DFT results

According to DFT (PBE), B8 Fe1 W1 in C2/m, no. 12 has a DOS near E$_{F}$ (about ±0.2 eV) of 0.110 states/eV per atom.